{"formula": "InGaZnO4 (R3m) with Mn on 11.1% of the In sites (1.4×10²¹ cm⁻³)", "case": "crystal with Ga and Zn in separate layers, periodic array of neutral dopants, at the undoped r2SCAN lattice, no spin-orbit coupling", "xc": "r²SCAN", "remark": "not checked against measurements", "mag. moment/dopant [μ_B]": 4, "on-site magnetic moment of manganese [μ_B]": 3.79, "magnetic moment μNN on the neighbors of Mn [μ_B]": 0.01}
{"formula": "Cl-doped 2H-MoS₂ (P63/mmc) with 1.56% of S sites substituted (5.8×10²⁰ cm⁻³)", "case": "bulk layered crystal, periodic array of neutral dopants, at the undoped r2SCAN+rVV10 lattice, site symmetry m, no spin-orbit coupling", "xc": "TASK on r²SCAN+rVV10 geometries", "remark": "not checked against measurements; another form is close in energy, and other methods may prefer it", "mag. moment/dopant [μ_B]": 1, "on-site magnetic moment of chlorine [μ_B]": 0.07, "magnetic moment μNN on the neighbors of Cl [μ_B]": 0.95}